{"formula": "ScF3(100) surface at a six-coordinate site", "case": "reaction Sc(PMe3)* + 3 F* → Sc vacancy + ScF3(PMe3)(g) at a top Sc atom (originally bonded to 6 F), 1.62 nm² cell", "xc": "RPBE//r²SCAN+rVV10", "remark": "not checked against measurements; a state may be metastable; includes a rearrangement of the surface; the vacancy's form may be peculiar to r2SCAN+rVV10", "desorption energy of the volatile etch product [eV]": 3.59}